DFT results

CaCuO2 [Cmmm], neutral Cu vacancy (10-fold site), 32-atom cell, from the pure elements by GGA-PBEsol => defect formation enthalpy ΔH_f -0.38 eV
La3ScSn12 [P4/mmm, no. 123], point defect V_{Sn}⁰ (site 5 of 5), 32-atom supercell, referenced to the pure elements by PET-OMAD-S (machine-learned potential) => defect formation enthalpy ΔH_f 0.41 eV
TaW2MoGe8 [Pm], neutral Ge vacancy (site 2 of 8), 24-atom cell, from the pure elements by AM05 (remark: doubtful: it includes the strain energy of another functional's geometry) => defect formation enthalpy ΔH_f 2.19 eV
Al2GaN2P [P3m1, no. 156], point defect V_{N}⁰ (next to 1 Al and 3 Ga), 24-atom supercell, referenced to the pure elements by r²SCAN => defect formation enthalpy ΔH_f 3.13 eV
Al4Ir5Ta [P4/mmm, no. 123], point defect Al_{Ir}⁰ (8-fold site), 40-atom supercell, referenced to the pure elements by r2SCAN+SOC (remark: doubtful: it includes the strain energy of another functional's geometry) => defect formation enthalpy ΔH_f 2.45 eV
Bi2GeTeY4 [P2/m, no. 10], point defect V_{Bi}⁰ (site 1 of 2), 32-atom supercell, referenced to the pure elements by optPBE-vdW (remark: doubtful: it includes the strain energy of another functional's geometry) => defect formation enthalpy ΔH_f 2.62 eV
Ag2GaInY4 [R-3m, no. 166], point defect V_{Y}⁰ (14-fold site), 32-atom supercell, referenced to the pure elements by r²SCAN => defect formation enthalpy ΔH_f 1.93 eV
MgSe2Zn [P3m1, no. 156], point defect V_{Zn}⁰ (site 2 of 3), 36-atom supercell, referenced to the pure elements by r²SCAN => defect formation enthalpy ΔH_f 4.00 eV
glaserite-type NaO8Rb3Ru2, point defect Na_{i}⁰, 28-atom supercell, referenced to the pure elements by MACE-MPA-0 (machine-learned potential) => defect formation enthalpy ΔH_f -0.79 eV
Hf3Ir12Sc [P4/mmm, no. 123], point defect H_{i}⁰, 32-atom supercell, referenced to the pure elements by r2SCAN+SOC (remark: doubtful: it includes the strain energy of another functional's geometry) => defect formation enthalpy ΔH_f -0.03 eV
Mg4SrZn [Pmma, no. 51], point defect V_{Zn}⁰, 48-atom supercell, referenced to the pure elements by r²SCAN => defect formation enthalpy ΔH_f 0.89 eV
AlLaZn [Imm2, no. 44], point defect V_{La}⁰ (site 2 of 2), 24-atom supercell, referenced to the pure elements by GGA-PBEsol => defect formation enthalpy ΔH_f 2.94 eV
Hf2O8TiZr [C2/m, no. 12], point defect V_{O}⁰ (next to 1 Hf, 1 Ti and 1 Zr), 36-atom supercell, referenced to the pure elements by GGA-PBEsol => defect formation enthalpy ΔH_f 6.44 eV
IrNb4Ru5 [P-1, no. 2], point defect V_{Nb}⁰ (12-fold site), 30-atom supercell, referenced to the pure elements by r²SCAN => defect formation enthalpy ΔH_f 3.16 eV
AsGa4InSb4 [Cm, no. 8], point defect As_{i}⁰, 30-atom supercell, referenced to the pure elements by GGA-PBEsol => defect formation enthalpy ΔH_f 2.43 eV
Ge7Si [Pm, no. 6], point defect Ge_{i}⁰, 64-atom supercell, Ge-rich conditions by PET-OMat-S (machine-learned potential) => defect formation enthalpy ΔH_f 2.50 eV
AgBa3Sr3Zn2 [P31m, no. 157], point defect V_{Sr}⁰, 27-atom supercell, referenced to the pure elements by r²SCAN => defect formation enthalpy ΔH_f 0.54 eV
LaPdAuSn2 [P4/nmm], neutral Au vacancy, 30-atom cell, from the pure elements by GGA-PBEsol => defect formation enthalpy ΔH_f 1.04 eV
Co3CuNb2 [R-3m, no. 166], point defect V_{Co}⁰, 24-atom supercell, referenced to the pure elements by r2SCAN+rVV10 (remark: doubtful: it includes the strain energy of another functional's geometry) => defect formation enthalpy ΔH_f 0.36 eV
RbAgSiF6 [P312], neutral Si interstitial, 27-atom cell, from the pure elements by SevenNet-0 (machine-learned potential) => defect formation enthalpy ΔH_f 2.54 eV
AgIn2Sc3 [P4/mmm, no. 123], point defect V_{Sc}⁰ (12-fold site), 24-atom supercell, referenced to the pure elements by GGA-PBEsol => defect formation enthalpy ΔH_f 1.56 eV
CsF6NaPb [P312, no. 149], point defect H_{i}⁰, 27-atom supercell, referenced to the pure elements by GGA-PBEsol => defect formation enthalpy ΔH_f -0.38 eV
BaO6OsPb [P312, no. 149], point defect Xe_{i}⁰, 27-atom supercell, referenced to the pure elements by GGA-PBEsol => defect formation enthalpy ΔH_f 1.71 eV
Re2SeTe3 [P-1, no. 2], point defect O_{i}⁰, 36-atom supercell, referenced to the pure elements by GGA-PBEsol (remark: doubtful: it includes the strain energy of another functional's geometry) => defect formation enthalpy ΔH_f -0.39 eV